First-principles data

Within r²SCAN, Ta2PtSn3 (space group P4/mmm) is found to have a formation energy per atom of 0.47 eV atom⁻¹. Within r²SCAN, Ti7Si (space group Im-3m) is found to have a crystal density of 4.52 g/cm³, a formation energy with respect to competing phases of 115 meV per atom, a cohesive energy of the solid of 4.84 eV atom⁻¹ and a density of states at the Fermi energy of 0.80 per eV per atom. Within r²SCAN, LuZrMnB6 (space group Pmma) is found to have a compression modulus of 228 GPa. SrSnC (space group P2_1/c) was studied in r²SCAN, where its calculated bandgap energy equals 0.00 eV. VCuSi2 (space group P4/nmm) was studied in r²SCAN, where its magnetic moment equals 0.00 μB per atom. Within HSE, NiRuTaO6 (space group Cmmm) is found to have a calculated bandgap energy of 1.45 eV. Within r²SCAN, Ti3Nb2Mn5 (space group P-3m1) is found to have a crystal density of 6.90 g/cm³, a cohesive energy of the solid of 4.35 eV atom⁻¹ and a density of states at the Fermi energy of 0.576 per eV per atom. Within AFQMC on the volume (against r2SCAN), reidite (ZrSiO4) (space group I41/a) is found to have a relative AFQMC correction to the equilibrium volume of -0.9 %.